Simulation summary

Task: estimate the HSE06 on r2SCAN geometries result for a Zn atom (bonded to 4 O and 1 H; to 3 O without the defect; 1.74 Å from the defect) at an O vacancy holding two H (charge +2; as one H on metal and a hydroxyl; the missing O was bonded to 1 Ga and 2 Zn; nearest metals Ga at 2.1 Å, Zn at 2.2 Å, Zn at 2.5 Å, Zn at 3.3 Å and Ga at 3.9 Å) in amorphous InGaZnO4 with a low mass density of 5.53 g cm⁻³ (remark: such values missed their lab check; a learned potential made the glass).
Answer: ⁶⁷Zn NQCC (C_Q) 28.0 MHz

Q: What does DFT-r2SCAN give for a Zn atom (bonded to 5 O; to 6 O without the defect; 2.53 Å from the defect) at an O vacancy holding one H (charge +1; as H on metal; the missing O was bonded to 1 In and 3 Zn; nearest metals Zn at 2.0 Å, In at 2.1 Å, Zn at 2.4 Å, Zn at 2.5 Å and Zn at 3.4 Å) in amorphous In-Ga-Zn oxide (In:Ga:Zn = 3:1:2) (remark: such values missed their lab check; a learned potential made the glass)?
A: The ⁶⁷Zn NQCC (C_Q) is 26.9 MHz and the EFG asymmetry parameter η is 0.30.

Task: estimate the HSE06 on r2SCAN geometries result for a Zn atom (bonded to 5 O; 3.85 Å from the defect) at an O vacancy (charge +2; the missing O was bonded to 3 Ga; nearest metals Ga at 2.3 Å, Ga at 2.3 Å, Ga at 2.6 Å, Ga at 2.8 Å and Ga at 3.5 Å) in amorphous Ga-Zn oxide (Ga:Zn = 5:1) (remark: such values missed their lab check; a learned potential made the glass).
Answer: ⁶⁷Zn NQCC (C_Q) -14.9 MHz

Task: estimate the DFT-r2SCAN result for a Zn atom (bonded to 3 O; to 4 O without the defect; 2.26 Å from the defect) at an O vacancy (charge 0; the missing O was bonded to 2 In and 2 Zn; nearest metals In at 1.3 Å, In at 1.8 Å, Zn at 2.3 Å, Zn at 2.7 Å and Ga at 3.5 Å) in a-InGaZnO (In:Ga:Zn = 2:1:1) (remark: such values missed their lab check; a learned potential made the glass; includes a lasting rearrangement of the glass).
Answer: ⁶⁷Zn NQCC (C_Q) 47.6 MHz and EFG asymmetry parameter η 0.48

Q: What does r2SCAN with semicore states give for a Zn atom (bonded to 4 O at 1.94 to 2.04 Å) in amorphous In-Ga-Zn oxide (In:Ga:Zn = 1:3:2) (defect-free, quenched sample 2) (remark: such values missed their lab check; a learned potential made the glass)?
A: The ⁶⁷Zn NQCC (C_Q) is 16.0 MHz.

Q: What does DFT-r2SCAN give for a Zn atom (bonded to 4 O; 3.88 Å from the defect) at an O vacancy (charge +2; the missing O was bonded to 3 In and 1 Ga; nearest metals In at 2.3 Å, In at 2.3 Å, Ga at 2.5 Å, In at 2.6 Å and In at 3.4 Å) in amorphous In-Ga-Zn oxide (In:Ga:Zn = 5:1:3) (remark: such values missed their lab check; a learned potential made the glass; the sign means little, as η is near 1)?
A: The ⁶⁷Zn NQCC (C_Q) is -12.0 MHz and the EFG asymmetry parameter η is 0.99.

Task: estimate the HSE06 on r2SCAN geometries result for a Zn atom (bonded to 4 O; 3.55 Å from the defect) at interstitial H (charge +1; as a hydroxyl; nearest metals In at 2.6 Å, In at 2.6 Å, Zn at 2.7 Å, Zn at 2.8 Å and Zn at 3.0 Å) in In-Zn-O in the amorphous phase (In:Zn at. ratio 2:1) (remark: such values missed their lab check; a learned potential made the glass; includes a lasting rearrangement of the glass).
Answer: ⁶⁷Zn NQCC (C_Q) -30.5 MHz

Task: estimate the HSE06 on r2SCAN geometries result for a Zn atom (with a share of the trapped electrons; neighbours O at 1.99, 2.04 and 2.06 Å; nearest metal Ga at 2.57 Å; 1.63 Å from the defect) at an O vacancy (charge 0; the missing O was bonded to 1 Ga and 2 Zn; nearest metals Ga at 1.5 Å, Zn at 1.6 Å, Zn at 2.0 Å, Ga at 3.1 Å and Zn at 3.6 Å) in Ga-Zn-O in the amorphous phase (Ga:Zn at. ratio 1:2) (remark: such values missed their lab check; a learned potential made the glass; the sign means little, as η is near 1).
Answer: ⁶⁷Zn NQCC (C_Q) -9.8 MHz and EFG asymmetry parameter η 0.91